Simulation summary

Crystal	Space group	System	Method	Remark	Result
tungsten titanium oxide (WTiO4)	-	(110) thin film, ~7 Å thick ({100} of the parent tetragonal lattice), outermost O replaced by Te	PBEsol	-	density of states within about 0.2 eV of the Fermi energy 0.332 states/eV per atom
La2MoO6	I41/acd	Ru substituting for Mo, 1 in 4	r²SCAN	-	net spin magnetisation per cell 2 μ_B; largest local magnetic moment (spin contribution) 0.920 μ_B
Cu6InGa	P-6m2	-	r2SCAN+D4	-	density of states within about 0.4 eV of the Fermi energy 0.296 states/eV per atom
calcium rhodium gallium germanide (CaRh2GaGe)	I4mm	(100) slab, 4.2 Å thick film	SG4	-	workfunction 4.00 eV
Ta2WMoS8	Imm2	-	HSEsol	-	density of states within about 0.4 eV of the Fermi energy 0.291 states/eV per atom
In4Ga4PSb7	Pm	Pb substituting for Ga (site 1 of 4), 1 in 8	PET-OMat-S (machine-learned potential)	-	substitution energy E_sub 0.79 eV
In3Ga4P5As2	Cm	neutral vacant phosphorus site (VP) (site 4 of 5), periodic cell with 42 atoms	MS1	-	calculated occupied-unoccupied gap 0.000 eV
TaIr7 intermetallic	Fm-3m	-	HSE06	-	density of states within about 0.4 eV of the Fermi energy 0.556 states/eV per atom
MgAg2SiTe4(100)	I-42m	6.3 Å thick film	HSE06	doubtful: the cells may differ in a second way, such as a distortion that only some of them made, so their differences needn't come from the stated change	ionization potential (IP) 5.86 eV
Ti3Ru2Pt intermetallic	P4/mmm	(101) slab, 11.7 Å thick film	r²SCAN	-	E_surf 2.49 J/m^2
PtAu4Ag4 intermetallic	I4/mmm	(001) slab, 6.2 Å thick film	HSE06	-	workfunction 4.71 eV
MnFe3CoNi intermetallic	P4mm	-	MACE-MPA-0 (machine-learned potential)	-	compression modulus 144 GPa
Gd2Si2O7	C2/m	antimony-on-silicon substitution (SbSi), on 1 of 6 sublattice sites	PBE0	-	calculated occupied-unoccupied gap 2.671 eV; net spin magnetisation per cell 43 μ_B; largest local magnetic moment (spin contribution) 6.934 μ_B
Zr2N2S(11-20)	P-3m1	7.2 Å thick film	LDA	doubtful: it includes the strain energy of another functional's geometry	E_surf 1.87 J/m^2
vanadium carbide (V3C)	Pmmn	-	PBEsol	-	Debye characteristic temperature from elastic data 635.7 K
Ge2Si5C	Amm2	-	GFN1-xTB (tight binding)	-	density of states within about 0.4 eV of the Fermi energy 0.183 states/eV per atom
Mo4S2Se3Te3	P1	bismuth-on-tellurium substitution (BiTe) (site 2 of 3), on 1 of 6 sublattice sites	r2SCAN+rVV10+SOC	doubtful: it includes the strain energy of another functional's geometry	substitution energy E_sub 1.33 eV
SrPdZnGa	R3m	neutral Sr vacancy, 32-atom cell, from the pure elements	MACE-MPA-0 (machine-learned potential)	-	defect formation enthalpy ΔH_f 2.24 eV
CaScPt2Al intermetallic	I-4m2	(100) slab, 10.4 Å thick film	r2SCAN+SOC	-	E_surf 1.22 J/m^2
Sr2Pd2Au2As2BiSb	Imma	-	PBEsol	-	density of states within about 0.4 eV of the Fermi energy 0.407 states/eV per atom; ΔH_mix relative to SrPdAuAsSb (P4/nmm) and SrPdAuAsBi (P4/nmm) -3.817 meV/atom
strontium yttrium gold selenide (SrYAuSe3)	P21/m	(010) slab, 10.2 Å thick film	LDA	-	E_vac − E_CBM 4.31 eV
nickel tin arsenide (Ni8SnAs2)	P-1	(001) slab, 12.0 Å thick film	r²SCAN	-	E_surf 1.60 J/m^2
lanthanum aluminum germanide (LaAlGe)	P63/mmc	-	r²SCAN	-	density of states within about 0.4 eV of the Fermi energy 0.404 states/eV per atom
PuGa3 intermetallic	R-3m	tin-on-gallium substitution (SnGa) (site 2 of 2), on 1 of 24 sublattice sites	PBEsol	-	lattice parameter a 6.038 angstrom; c-axis lattice parameter 28.34 angstrom; doped-site bond distance d_avg, averaged over the 12 nearest neighbours 2.999 angstrom; volumetric strain based on volume per atom 1.458 %